DFT results

We ran LAK on r2SCAN geometries on a Ga atom (bonded to 4 O; 3.61 Å from the defect) at interstitial H (charge -1; as H on metal; nearest metals In at 1.8 Å, Ga at 2.8 Å, In at 3.1 Å, In at 3.1 Å and Zn at 3.2 Å) in InGaZnO₄ in a low-density amorphous state at 4.75 g/cm³ (remark: such values missed their lab check; a learned potential made the glass; usually not the lowest form at this charge) and found that its quadrupole coupling C_Q of ⁷¹Ga is 4.4 MHz.